{"compound": "Pr2ScPt2", "space_group": "R-3", "method": "PBEsol", "Hubbard-I f-to-conduction-band excitation energy [eV]": 3.4}
{"compound": "Sm4N2Se3", "space_group": "C2/m", "method": "PBEsol", "Hubbard-I f-to-conduction-band excitation energy [eV]": 6.3}
{"compound": "YbHCl", "space_group": "P4/nmm", "method": "PBEsol", "Hubbard-I f-to-conduction-band excitation energy [eV]": 1.8}
{"compound": "uranium scandium silicide UScSi", "space_group": "P4/nmm", "method": "PBEsol", "Hubbard-I f-to-conduction-band excitation energy [eV]": 0.1}
{"compound": "EuSiF6", "space_group": "R-3m", "method": "PBEsol", "Hubbard-I f-to-conduction-band excitation energy [eV]": 4.6}